Simulation summary

Within SevenNet-0+D3(BJ) (machine-learned potential), InS [R3̄m, rhombohedral] ([112̄0]–[0001] shear strain: +1.5%) is found to have a min. optical phonon freq. at Γ (imag. as negative) of 36.82 cm-1.
Within r²SCAN+rVV10, ZrMo₂O₈ [C2/c, monoclinic] (-1.5% [001] uniaxial strain) is found to have a ΔE vs. the undeformed cell of 1.467 meV per atom and a stress along the uniaxial loading direction (positive for tension) of -2.446 GPa.
MgCd₃Ge₂O₈ [R3̄m, rhombohedral] was studied in r2SCAN meta-GGA, where its formation enthalpy equals -1.73 eV/atom.
AuGa4AlSb6 [P3m1] was studied in GGA-PBEsol (remark: without LO-TO splitting), where its ω_max(Γ) equals 310 cm-1.